DFT results

ωB97M-V/SMD//B3LYP-D4 with 12 explicit outer waters run on reaction [VO(C6H5O2)(OH)(H2O)2]⁺ ⇌ [VO(C6H5O2)(OH)2] + H2O + H⁺ in aqueous solution, ligand, in any protonation state: catecholate (remark: this method missed its lab check; the method's mean absolute error on like measurements is 1.6 log units) finished: −log Ka at 25 °C = 3.4, standard reaction free energy ΔG° at 25 °C = 19.5 kJ mol⁻¹
r2SCAN with semicore states run on amorphous phase of In-Ga-Zn-O with 2:2:1 cation stoichiometry, O atom (bonded to 1 In, 2 Ga and 1 Zn at 1.87 to 2.23 Å), defect-free quenched configuration #4 (remark: such values missed their lab check; a learned potential made the glass) finished: ¹⁷O quadrupolar coupling constant C_Q = 3.29 MHz
transition-state theory on r2SCAN-D4//PBE0-D3(BJ) run on gas-phase reaction Rh(allyl)(CO)2 + NH3 → Rh(NH2)(CO)2 + propene (remark: not checked against measurements; the saddle lies below the separated products; the barrier from the reactants' complex may be much higher) finished: log10(k′/s⁻¹), with k′ the pseudo-first-order rate constant at 100 Pa co-reactant and 200 °C = -3.7, log10(k′/s⁻¹), with k′ the pseudo-first-order rate constant at 100 Pa co-reactant and 300 °C = -2.6, log10(k′/s⁻¹), with k′ the pseudo-first-order rate constant at 100 Pa co-reactant and 400 °C = -1.9
RPBE-D3//r2SCAN+rVV10 run on SiH4 on fluorinated cubic bixbyite Y2O3(111) at 9.3 F nm⁻², molecularly adsorbed at 0.52 per nm² (remark: not checked against measurements; one of several forms of this termination) finished: binding energy to the surface (negative if bound) = 0.05 eV